Computed values

Formula  Space group  Case  Method  Result
Mo2NbW  P4/mmm  -  r2SCAN  spectral position of the reflectivity minimum 550 nm; reflectivity at the dip 54 %
CsF6IrNi  Imma  193Ir Mössbauer effect  r2SCAN  Ir Mössbauer isomer shift with respect to iridium metal -3.06 mm/s
CaHfZn2  P4/mmm  -  r2SCAN  density of states at the Fermi energy including spin-orbit interaction 0.38 per eV per atom; cohesive energy with SOC 2.96 eV atom⁻¹
Be3Mn4Si3O12Te  P-43n  -  r²SCAN+U  G-modulus 45.8 GPa; Young's modulus E 122 GPa; Poisson's ratio 0.33; volumetric mass density 3.60 g/cm3; hydrostatic bulk modulus 120 GPa; A^U 0.23
GaIn6Sn  P-1  -  r2SCAN  interband imaginary permittivity ε″ at 0.5 eV 98; interband imaginary permittivity ε″ at 0.75 eV 36; interband imaginary permittivity ε″ at 1 eV 27; interband imaginary permittivity ε″ at 1.25 eV 24; interband imaginary permittivity ε″ at 1.5 eV 34; interband imaginary permittivity ε″ at 2 eV 25
AlAsIn2Se3  Cm  -  r²SCAN+rVV10  incompressibility 38 GPa
Rh2AgSn4  R-3m  -  r2SCAN  G-modulus 33.0 GPa; Young's modulus E 88.9 GPa; Poisson's ratio 0.35; volumetric mass density 8.82 g/cm3; hydrostatic bulk modulus 96.8 GPa; A^U 0.47
La2NiPb3Pt2Yb  Amm2  -  r2SCAN  ρλ product along the least favorable axis 49.9 ×10⁻¹⁶ Ω m²